Compound	Case	Theory	Remark	Free-surface segregation energy from a substitutional site in bulk Mo (negative if bound) (solute at its most stable site on either fracture surface) [eV]
bcc Mo Σ13 (510)[001] symmetric tilt grain boundary containing In	one solute atom per 0.76 nm²	r²SCAN	not checked against measurements	-2.85